{"compound": "monoclinic HfO2", "system": "tin-hydrogen pair (Sn_Hf–H_i), charge 0, spin 1/2, about C1 symmetry, nucleus: O with 3 Hf at 2.11 to 2.25 Å and 1 Sn at 2.18 Å, 2.18 Å from the atom with the most spin", "method": "DD-PBE0 on HSE06 geometries", "remark": "this charge is never the stable one", "isotropic hyperfine parameter a for ¹⁷O [MHz]": -50.4, "¹⁷O anisotropic HFCC A_aniso (A∥ = A_iso + 2A_aniso) [MHz]": -6.14, "quadrupolar coupling constant χ of oxygen-17 [MHz]": -1.92, "∫(ρ↑ − ρ↓) dV over the atom's Voronoi cell [electrons]": 0.047}
{"compound": "α-quartz O2Si", "space_group": "P3221", "system": "aluminum-vacancy pair (Al_Si–V_O), charge 0, spin 1/2, about C1 symmetry, nucleus: O with 1 Si at 1.60 Å and 1 Al at 1.68 Å, 3.35 Å from the atom with the most spin", "method": "PBEsol on HSE06 geometries", "remark": "this charge is never the stable one", "isotropic hyperfine parameter a for ¹⁷O [MHz]": -22.3, "¹⁷O anisotropic HFCC A_aniso (A∥ = A_iso + 2A_aniso) [MHz]": -5.36, "quadrupolar coupling constant χ of oxygen-17 [MHz]": -3.50, "∫(ρ↑ − ρ↓) dV over the atom's Voronoi cell [electrons]": 0.038}